DFT results

We ran r2SCAN+rVV10 on Br₁₀NRe₂Tl₃ in I4/mmm, No. 139 and found that its net spin moment is 0.00 μB per atom.

When MoTi in Cmmm, No. 65 is calculated with r²SCAN, the net spin moment is 0.21 μB per atom.

We ran r²SCAN on AlCu₄Ti in Cmmm, No. 65 and found that its net spin moment is 0.00 μB per atom.

We ran r²SCAN on AuNi₈Sc₃ in R3m, No. 160 and found that its net spin moment is 0.06 μB per atom.

We ran r2SCAN+rVV10 on Br₆RbRuZn in P312, No. 149 and found that its net spin moment is 0.11 μB per atom.

When NbS₈VW₂ in Pmm2, No. 25 is calculated with r2SCAN+rVV10, the net spin moment is 0.00 μB per atom.

When CrNb₂ in I4/mmm, No. 139 is calculated with r²SCAN, the net spin moment is 0.11 μB per atom.

When CoFe₃Pt₄ in Pmma, No. 51 is calculated with r²SCAN, the net spin moment is 1.64 μB per atom.

When Fr2PuO4 in I4/mmm is calculated with r²SCAN, the net spin moment is 0.00 μB per atom.

We ran r²SCAN on MnRh₃Ti₂ in P4/mmm, No. 123 and found that its net spin moment is 0.83 μB per atom.

We ran r2SCAN+U on C₂FrNiO₆ in R3̄, No. 148 and found that its net spin moment is 0.10 μB per atom.

In experiments on Mn3InN (Pm-3m), the saturation moment per atom is 0.618 μB (perovskite, ferromagnetic, per Mn atom). When antiperovskite Mn3InN in Pm-3m is calculated with r²SCAN, the net spin moment is 0.70 μB per atom.

We ran r²SCAN on MnNiV₆ in Pm3̄, No. 200 and found that its net spin moment is 0.01 μB per atom.

We ran r2SCAN+U+rVV10 on I₆InPbTi in P1, No. 1 and found that its net spin moment is 0.11 μB per atom.

When Ca2AgCuF8 in P-1 is calculated with r²SCAN, the net spin moment is 0.00 μB per atom.

When KO₁₂Pu₃Rb₄ in I4/m, No. 87 is calculated with r2SCAN+U, the net spin moment is 0.25 μB per atom.

When BiO₅Ru in P1, No. 1 is calculated with r2SCAN+rVV10, the net spin moment is 0.00 μB per atom.

We ran r²SCAN on AuPaRu₂ in P4/mmm, No. 123 and found that its net spin moment is 0.13 μB per atom.

When Pt₄Sn₃Sr₂Ti in P4̄m2, No. 115 is calculated with r²SCAN, the net spin moment is 0.00 μB per atom.

We ran r²SCAN on Au₄CuMn in P4/mmm, No. 123 and found that its net spin moment is 0.00 μB per atom.

When AgCu₂F₈Sn in C2/m, No. 12 is calculated with r2SCAN+U, the net spin moment is 0.08 μB per atom.

When Co2N in Cmmm is calculated with r²SCAN, the net spin moment is 0.00 μB per atom.

We ran r2SCAN+U+rVV10 on Br₈K₆Ni in Fm3̄m, No. 225 and found that its net spin moment is 0.13 μB per atom.

We ran r2SCAN+U on Co2TeO3 in C2/c and found that its net spin moment is 0.00 μB per atom.